Pt<sub>3</sub>CrSe<sub>8</sub> in C2/m | rev-vdW-DF2 | ΔE<sub>f</sub>: -0.38 eV/atom
Al<sub>2</sub>In<sub>3</sub>P<sub>4</sub>As in Imm2 | PET-OMat-S (machine-learned potential) | ΔE<sub>f</sub>: -0.36 eV/atom
C<sub>24</sub>H<sub>10</sub>F<sub>24</sub>N<sub>10</sub>Rh<sub>2</sub> in P-1 | vdW-DF-cx (remark: doubtful: it includes the strain energy of another functional's geometry) | ΔE<sub>f</sub>: -0.83 eV/atom
C<sub>4</sub>H<sub>12</sub>F<sub>2</sub>CuN<sub>20</sub> in P4nc | r2SCAN+D3(BJ) | ΔE<sub>f</sub>: -0.14 eV/atom
Ca4ZnCd in P4/nmm | DFT (PBEsol) | ΔE<sub>f</sub>: -0.20 eV/atom
GaBiTe<sub>3</sub> in R3m | HSE06 hybrid DFT (remark: doubtful: it includes the strain energy of another functional's geometry) | ΔE<sub>f</sub>: 0.06 eV/atom
Cr<sub>2</sub>InGaO<sub>8</sub> in P-3m1 | MS-PBEl | ΔE<sub>f</sub>: -1.47 eV/atom
Pt<sub>2</sub>ZrS<sub>4</sub>Te<sub>2</sub> in C2/m | DFT-LDA (remark: doubtful: it includes the strain energy of another functional's geometry) | ΔE<sub>f</sub>: -0.64 eV/atom
vanadium(IV) sulfide in R-3m | OFR2 (remark: doubtful: it includes the strain energy of another functional's geometry) | ΔE<sub>f</sub>: -1.01 eV/atom
KCrSe2 in R-3m | r2SCAN meta-GGA | ΔE<sub>f</sub>: -1.13 eV/atom
GaAl<sub>2</sub>P<sub>2</sub>As in I4mm | revTPSS | ΔE<sub>f</sub>: -0.22 eV/atom
Hf2Nb3RuN6 in Amm2 | DFT (PBEsol) | ΔE<sub>f</sub>: -1.09 eV/atom